Simulation summary

Crystal & Space group & System & Functional & Result & expt. \\
\hline
Ca2Ir3As4 & P4mm & - & DFT-r2SCAN & unit-cell parameter a 4.155 angstrom; length of lattice vector c 9.952 angstrom; crystal density 9.246 g/cm3; average nearest-neighbor distance 2.593 angstrom; shortest As–neighbor distance in the first coordination shell 2.382 angstrom; d$_{max}$ from As to its first coordination shell 2.528 angstrom & - \\
SrLaZn$_{2}$Si$_{2}$ & P$\bar{3}$m1 & (0001) biaxial strain, ε = +2.25% & DFT-r2SCAN & unit-cell parameter a 4.330 angstrom; length of lattice vector c 8.818 angstrom; crystal density 4.795 g/cm3; average nearest-neighbor distance 2.773 angstrom; shortest Zn–neighbor distance in the first coordination shell 2.500 angstrom; d$_{max}$ from Zn to its first coordination shell 2.500 angstrom & - \\
La$_{2}$CoO$_{4}$ & Cmce & FM & DFT-PBEsol & unit-cell parameter a 5.300 angstrom; unit-cell parameter b 12.66 angstrom; length of lattice vector c 5.393 angstrom; crystal density 7.358 g/cm3; average nearest-neighbor distance 2.130 angstrom & La2CoO4 (distorted K2NiF4 type, Cmce): a = 3.896, c = 12.66 Å (pseudo-tetragonal cell, on the paper's own axes) \\
Na$_{2}$Ba$_{2}$UO$_{2}$S$_{4}$ & P$\bar{1}$ & +1.2% [001] uniaxial strain & DFT-HSE06 & unit-cell parameter a 6.358 angstrom; unit-cell parameter b 6.780 angstrom; length of lattice vector c 6.911 angstrom; crystal density 4.600 g/cm3; average nearest-neighbor distance 2.447 angstrom; shortest O–neighbor distance in the first coordination shell 1.850 angstrom & - \\